Calculations on tetragonal Tb₂MnO₄(PO₄) (I-4m2) with r²SCAN+rVV10 (remark: 4f moments left out; the magnetic order is undecided) yield a max. atomic moment of 1.43 μ_B, a μ_0M_s of 0.15 T and a ferromagnetic stabilization energy relative to the lowest competing magnetic order of -1 meV per magnetic atom. With r²SCAN+U, we obtain for CuCrO4 (Cmcm) a max. atomic moment of 0.72 μ_B, a μ_0M_s of 0.00 T and a ferromagnetic stabilization energy relative to the lowest competing magnetic order of -3 meV per magnetic atom. Calculations on GdNi14O16 (P4/mmm) with r²SCAN+U yield a max. atomic moment of 6.77 μ_B and a μ_0M_s of 0.23 T. With r²SCANh, we obtain for monoclinic Na₆Cu₃Ti₂SnO₁₂ (C2/m) (remark: the magnetic order is undecided) a max. atomic moment of 0.71 μ_B and a μ_0M_s of 0.00 T.